First-principles data

PET-OMat-S+D3(BJ) (machine-learned potential) gives In3AlGa2S3Se3 (Cm, #8) a B_0 of 30 GPa.
GGA-PBE gives the (001) surface of IrRu2NiGe2 (P-4m2) (12.5 Å film) a surface formation energy of 1.5 J/m².
LAK gives the Bi2O2Se(101) surface (I4/mmm, #139) (film 11.2 angstroms in thickness) a valence band maximum below the vacuum level of 4.7 eV. When Bi2O2Se (I4/mmm) is measured, the ionisation energy is 5.1 eV (n-type, valence band level).
PBE+D3(BJ) predicts that a 2D sheet of hafnium niobium sulfide (HfNb3S8) (P-3m1, #164) (1 monolayer) has a formation energy of -1.2 eV per atom.
GGA-PBE predicts that the (110) surface of vanadium nitride (V2N) (I4_1/amd, #141) (film 5.6 angstroms in thickness) (remark: doubtful: it includes the strain energy of another functional's geometry) has a surface formation energy of 2.8 J/m².
r²SCAN+D3(BJ) predicts that Al3PAs2 (P3m1, #156) has a calculated band gap of 1.7 eV.
HSE predicts that the (11-20) surface of magnesium zinc oxide (Mg3ZnO4) (R-3m, #166) (film 6.0 angstroms in thickness) has an EA of 2.9 eV.
PET-OMat-S (machine-learned potential) predicts that Ba_K in KO4Br (I4_1/a, #88) (sublattice concentration 1/4) has a substitution energy of -2.6 eV.
PW91 predicts that neutral v_Y in beta-Y2Si2O7 (pure-element reservoirs, 33-atom supercell) (remark: doubtful: it includes the strain energy of another functional's geometry) has a formation energy E_f of 14.7 eV.
GGA-PBE gives Ge substituting for Sb (6-fold site) in a sheet of Sb2Se3 (4.17% Ge) a vertical distance between the top and bottom atoms of 6.304 Å, an average distance from the dopant site to its 6 nearest neighbors of 2.749 Å and a ΔA_atom/A_atom of -6.167 %.
MACE-MPA-0 (machine-learned potential) gives intermetallic Fe2Ni3 (C2/m, #12) a shear modulus (VRH average) of 82.19 GPa, an E_VRH of 214.4 GPa, a ν (Hill average) of 0.304, a polycrystalline P-wave velocity of 5.888 km s⁻¹, a transverse sound velocity v_t of the polycrystalline aggregate of 3.123 km s⁻¹ and a θ_D from the mean sound velocity of 462.5 K.
RPBE gives the (110) surface of cadmium zinc telluride (Cd2ZnTe3) (Cmc2_1, #36) (film 4.4 angstroms in thickness) an EA of 2.7 eV.
PBE0 gives C_N (site 2 of 4) in tin nitride (Sn3N4) (P31c, #159) (sublattice concentration 1/16) (remark: doubtful) a calculated electronic gap between occupied and empty levels of 2.159 eV, a total spin magnetic moment of the cell of 0.999 μ_B and a maximum spin magnetic moment on a single atom of 0.417 μ_B.
SevenNet-l3i5 (machine-learned potential) predicts that the intermetallic CoCuAl(110) surface (F-43m, #216) (film 9.8 angstroms in thickness) (remark: doubtful: the cells may differ in a second way, such as a distortion that only some of them made, so their differences needn't come from the stated change) has a surface formation energy of 0.8 J/m².
PET-OMat-S (machine-learned potential) predicts that neutral v_W in tungsten molybdenum silicide (WMoSi4) (Cmmm, #65) (pure-element reservoirs, 48-atom supercell) has a formation energy E_f of 3.6 eV.
PBE+D3(BJ) gives a 2D sheet of W2Se3S (Cm, #8) (1 monolayer) a formation energy of -0.6 eV per atom.